r²SCAN with HSE06 band edges gives the Hf self-interstitial (Hf_{i}) in rutile HfO2 (under the most favorable growth conditions for the defect) (remark: further charges may be stable) a formation energy E_f of the defect with charge +1 for a Fermi level at the top of the valence band of 0.12 eV.
r²SCAN with HSE06 band edges predicts that a Sn-on-Ga antisite defect (Sn_{Ga}) in Ga4SnO7 in Pmn2_1, #31 (4b (0.24 0.68 0.02), allowed μi giving the lowest defect E_form) has a formation energy E_f of the defect with charge +1 for a Fermi level at the top of the valence band of -1.04 eV.
r²SCAN with HSE06 band edges gives the O self-interstitial (O_{i}) in GeAt4O12 in P-1, #2 (in equilibrium with the host's decomposition products) a formation energy E_f of the defect with charge +1 for a Fermi level at the top of the valence band of 0.71 eV.
r²SCAN with HSE06 band edges predicts that interstitial Mg in Mg2ZnP2 in P3m1 (in the growth that favours it most) (remark: further charges may be stable) has a formation energy E_f of the defect with charge +2 for a Fermi level at the top of the valence band of 0.45 eV, a formation energy E_f of the defect with charge +1 for a Fermi level at the top of the valence band of 1.69 eV and a formation energy E_f of the defect with charge 0 for a Fermi level at the top of the valence band of 2.79 eV.
r²SCAN with HSE06 band edges predicts that an Al-on-Ti antisite defect (Al_{Ti}) in Al4TiO8 in C2/m, #12 (under the most favorable growth conditions for the defect) (remark: further charges may be stable) has a formation energy E_f of the defect with charge 0 for a Fermi level at the top of the valence band of 1.08 eV.
r²SCAN with HSE06 band edges predicts that the O self-interstitial (O_{i}) in monoclinic LaTaO4 in P2_1/c, #14 (under the most favorable growth conditions for the defect) (remark: further charges may be stable) has a formation energy E_f of the defect with charge +4 for a Fermi level at the top of the valence band of -1.55 eV, a formation energy E_f of the defect with charge +3 for a Fermi level at the top of the valence band of -0.58 eV, a formation energy E_f of the defect with charge +2 for a Fermi level at the top of the valence band of 0.14 eV and a formation energy E_f of the defect with charge +1 for a Fermi level at the top of the valence band of 1.05 eV.
r²SCAN with HSE06 band edges predicts that Al-site Si (Si_{Al}) in ordered Ga0.5Al0.5F3 in R-3, #148 (under the most favorable growth conditions for the defect) (remark: further charges may be stable) has a formation energy E_f of the defect with charge +1 for a Fermi level at the top of the valence band of -5.50 eV and a formation energy E_f of the defect with charge 0 for a Fermi level at the top of the valence band of 1.53 eV.
r²SCAN with HSE06 band edges predicts that O-site F (F_{O}) in LaYZn2As2O2 in P4mm, #99 (under the most favorable growth conditions for the defect) (remark: further charges may be stable) has a formation energy E_f of the defect with charge +1 for a Fermi level at the top of the valence band of -0.43 eV.
r²SCAN with HSE06 band edges gives a Mg-on-Ge antisite defect (Mg_{Ge}) in Ag2MgGeO4 in I-4, #82 (in equilibrium with the host's decomposition products) a formation energy E_f of the defect with charge -2 for a Fermi level at the top of the valence band of 6.17 eV.
r²SCAN with HSE06 band edges gives Fe on Ga's site in InGaN2 in I-42d (in equilibrium with the phases into which the crystal would decompose) a formation energy E_f of the defect with charge +3 for a Fermi level at the top of the valence band of -0.74 eV, a formation energy E_f of the defect with charge +2 for a Fermi level at the top of the valence band of -0.61 eV and a formation energy E_f of the defect with charge +1 for a Fermi level at the top of the valence band of -0.20 eV.
r²SCAN with HSE06 band edges gives O-site Cl (Cl_{O}) in Ba5Bi2O10 in Cc, #9 (4a site at x = 0.45, y = 0.42, z = 0.37, in equilibrium with the competing phases the host would decompose into) (remark: further charges may be stable) a formation energy E_f of the defect with charge +1 for a Fermi level at the top of the valence band of -1.63 eV.
r²SCAN with HSE06 band edges predicts that Nb-site vanadium in Ba2GaNbO6 in Fm-3m, #225 (under the most favorable growth conditions for the defect) (remark: further charges may be stable) has a formation energy E_f of the defect with charge +2 for a Fermi level at the top of the valence band of -0.06 eV, a formation energy E_f of the defect with charge 0 for a Fermi level at the top of the valence band of 1.82 eV, a formation energy E_f of the defect with charge -1 for a Fermi level at the top of the valence band of 4.73 eV, a formation energy E_f of the defect with charge -2 for a Fermi level at the top of the valence band of 8.23 eV and a formation energy E_f of the defect with charge -3 for a Fermi level at the top of the valence band of 12.74 eV.
r²SCAN with HSE06 band edges predicts that the Cd self-interstitial (Cd_{i}) in ordered Mg0.25Cd0.75O in P-43m, #215 (under the most favorable growth conditions for the defect) (remark: further charges may be stable) has a formation energy E_f of the defect with charge +2 for a Fermi level at the top of the valence band of -2.56 eV, a formation energy E_f of the defect with charge +1 for a Fermi level at the top of the valence band of -0.85 eV and a formation energy E_f of the defect with charge 0 for a Fermi level at the top of the valence band of 0.95 eV.
r²SCAN with HSE06 band edges predicts that Bi-site Sn (Sn_{Bi}) in Bi7Nb3O18 in P1, #1 (1a site at x = 0.91, y = 0.71, z = 0.41, growth conditions giving the lowest defect formation energy) has a formation energy E_f of the defect with charge +1 for a Fermi level at the top of the valence band of 0.02 eV.
r²SCAN with HSE06 band edges gives O-site S (S_{O}) in AgMoO2(PO4) in P2_1/c, #14 (site 4e, (x, y, z) = (0.04, 0.16, 0.76), μ limit with the lowest defect E_form) a formation energy E_f of the defect with charge +1 for a Fermi level at the top of the valence band of 0.18 eV.
r²SCAN with HSE06 band edges predicts that S on O's site in Nb2O5 in P1 (site 1a at 0.62 0.4 0.85, in the growth that favours it most) (remark: further charges may be stable) has a formation energy E_f of the defect with charge +3 for a Fermi level at the top of the valence band of -4.08 eV, a formation energy E_f of the defect with charge +2 for a Fermi level at the top of the valence band of -2.90 eV and a formation energy E_f of the defect with charge 0 for a Fermi level at the top of the valence band of 1.18 eV.
r²SCAN with HSE06 band edges gives O-site F (F_{O}) in LaBiCu2O2Se2 in P4mm, #99 (under the most favorable growth conditions for the defect) a formation energy E_f of the defect with charge +1 for a Fermi level at the top of the valence band of 0.45 eV.
r²SCAN with HSE06 band edges gives Ni on W's site in WO3 in P-421m (in the growth that favours it most) (remark: further charges may be stable; The perfect crystal gains by a distortion that a defect or a carrier set off in another calculation, so it is probably unstable at 0 K, and these numbers are for the undistorted form) a formation energy E_f of the defect with charge -2 for a Fermi level at the top of the valence band of 8.50 eV.
r²SCAN with HSE06 band edges predicts that Ti-site Nb (Nb_{Ti}) in karrooite (MgTi2O5) (under the most favorable growth conditions for the defect) (remark: further charges may be stable) has a formation energy E_f of the defect with charge +1 for a Fermi level at the top of the valence band of -3.64 eV and a formation energy E_f of the defect with charge 0 for a Fermi level at the top of the valence band of 0.46 eV.
r²SCAN+rVV10 with HSE06 band edges gives Rb-site Ba (Ba_{Rb}) in Rb2K2OI2 in I4/mmm, #139 (under the most favorable growth conditions for the defect) (remark: further charges may be stable) a formation energy E_f of the defect with charge +1 for a Fermi level at the top of the valence band of -0.61 eV and a formation energy E_f of the defect with charge 0 for a Fermi level at the top of the valence band of 1.48 eV.
r²SCAN with HSE06 band edges gives Ge-site Al (Al_{Ge}) in Ba2GeO4 in P2_1/c, #14 (under the most favorable growth conditions for the defect) (remark: further charges may be stable) a formation energy E_f of the defect with charge 0 for a Fermi level at the top of the valence band of 1.09 eV and a formation energy E_f of the defect with charge -1 for a Fermi level at the top of the valence band of 2.49 eV.
r²SCAN with HSE06 band edges predicts that C on O's site in Ba3SiO5 in I4/mcm (site 16l at 0.13 0.63 0.34, in the growth that favours it most) has a formation energy E_f of the defect with charge +1 for a Fermi level at the top of the valence band of 1.82 eV.
r²SCAN+rVV10 with HSE06 band edges gives the Cd self-interstitial (Cd_{i}) in ordered Cd0.5Zn0.5Se in R3m, #160 (under the most favorable growth conditions for the defect) (remark: further charges may be stable) a formation energy E_f of the defect with charge +2 for a Fermi level at the top of the valence band of -1.00 eV, a formation energy E_f of the defect with charge +1 for a Fermi level at the top of the valence band of 0.66 eV and a formation energy E_f of the defect with charge 0 for a Fermi level at the top of the valence band of 2.37 eV.
r²SCAN with HSE06 band edges gives Ba-site Y (Y_{Ba}) in Ba2NH in R-3m, #166 (under the most favorable growth conditions for the defect) (remark: further charges may be stable) a formation energy E_f of the defect with charge +1 for a Fermi level at the top of the valence band of -0.65 eV and a formation energy E_f of the defect with charge 0 for a Fermi level at the top of the valence band of 1.33 eV.